Simulation summary

Compound	Case	Theory	Remark	Length of its Hf-O bond to the surface (before the kick) [Å]	Mean length of its Hf-F bonds to the surface (before the kick) [Å]	Hf-F bond length within the group (before the kick) [Å]	Total Bader charge of the group (before the kick) [e]	Bader charge of the kicked Hf (before the kick) [e]	Mean Bader charge of the F bonded to it (before the kick) [e]
rearranged form of amorphous HfO2 with F, then modified (O replaced by 2 F: 3.3 per nm²)	recoil ejection of HfF from the surface, HfF pushed outward along the surface normal as a whole, 1 Hf-O and 5 Hf-F bonds to the substrate, Hf 2.21 Å under the highest atom, 1.19 nm² surface cell, 0 K	r²SCAN	a learned potential made the glass	2.10	2.13	1.88	2.15	2.80	-0.74